Calculated properties

| crystal | space group | method | remark | result |
|---|---|---|---|---|
| BiInS<sub>2</sub> | C2/m, No. 12 | r²SCAN+SOC | The undoped crystal's own electrons and holes change the coefficient by 10 μV/K or more up to 10²⁰ per cm³ at 300 K, up to 10²⁰ at 600 K and up to 10²⁰ at 900 K, and the second set's often at heavier doping and lower temperature too. Those values hang on the overlap, and on giving electrons and holes the same relaxation time. r2SCAN can close a real gap. HSE06 gives these bands no gap | Seebeck coefficient α (undoped, direction of maximum σ, T = 300 K) 38 μV/K; Seebeck coefficient α (undoped, direction of maximum σ, T = 600 K) 63 μV/K; Seebeck coefficient α (undoped, direction of maximum σ, T = 900 K) 69 μV/K; undoped Seebeck coefficient along the second-best conducting direction at room temperature -29 μV/K; undoped Seebeck coefficient along the second-best conducting direction at 600 K -57 μV/K; undoped Seebeck coefficient along the second-best conducting direction at 900 K -82 μV/K |
| Mg<sub>2</sub>Cd<sub>3</sub>TeS<sub>4</sub> | I-4m2, No. 119 | r²SCAN+SOC | - | undoped Seebeck coefficient at 900 K -346 μV/K |
| Zr2TiPd4Sb4 | I-42m | HSE06+SOC | - | undoped Seebeck coefficient at 600 K 34 μV/K; undoped Seebeck coefficient at 900 K -5 μV/K |
| Ba<sub>4</sub>Sn<sub>2</sub>O | P2<sub>1</sub>/m, No. 11 | r²SCAN+SOC | The undoped crystal's own electrons and holes change the coefficient by 10 μV/K or more up to 10²⁰ per cm³ at 300 K, up to 10²⁰ at 600 K and up to 10²⁰ at 900 K, and the second set's often at heavier doping and lower temperature too. Those values, of which some even have their sign reversed, hang on the overlap, and on giving electrons and holes the same relaxation time. r2SCAN can close a real gap. HSE06 gives these bands no gap | intrinsic Seebeck coefficient along the least conductive principal axis at room temperature -36 μV/K; intrinsic Seebeck coefficient along the least conductive principal axis at 600 K -87 μV/K; intrinsic Seebeck coefficient along the least conductive principal axis at 900 K -119 μV/K |
| Na<sub>2</sub>HgPb | F-43m, No. 216 | HSE06+SOC | - | undoped Seebeck coefficient at room temperature -23 μV/K; undoped Seebeck coefficient at 600 K -47 μV/K; undoped Seebeck coefficient at 900 K -65 μV/K |
| TlTmSe<sub>2</sub> | R-3m, No. 166 | hybrid DFT (HSE06) | - | Seebeck coefficient S<sub>a</sub> of the undoped material at 900 K 183 μV/K; intrinsic Seebeck coefficient along the c axis at 900 K 516 μV/K |
| LuPdAs | P-62m | r²SCAN+SOC | The undoped crystal's own electrons and holes change the coefficient by 10 μV/K or more up to 10²⁰ per cm³ at 300 K, up to 10²¹ at 600 K and up to 10²¹ at 900 K, and the second set's often at heavier doping and lower temperature too. Those values, of which some even have their sign reversed, hang on the overlap, and on giving electrons and holes the same relaxation time. r2SCAN can close a real gap. HSE06 gives these bands no gap | undoped Seebeck coefficient at room temperature -7 μV/K; undoped Seebeck coefficient at 600 K -1 μV/K; undoped Seebeck coefficient at 900 K -3 μV/K |
| Bi<sub>2</sub>Se<sub>2</sub>S | R3m, No. 160 | HSE06+SOC | - | undoped Seebeck coefficient at room temperature -292 μV/K; undoped Seebeck coefficient at 600 K -170 μV/K; undoped Seebeck coefficient at 900 K -112 μV/K |